DFT results

crystal & space group & theory & λ$_{ep}$ (r2SCAN) \\
\hline
Ti$_{4}$SiC$_{3}$ MAX phase & - & linear response in r²SCAN & 0.49 \\
Ti$_{2}$Ge & I4/mmm & linear response in r²SCAN & 0.75 \\
V$_{2}$B$_{2}$C & R-3m & linear response in r²SCAN & 0.99 \\
InTi$_{2}$N MAX phase & - & linear response in r²SCAN & 0.45 \\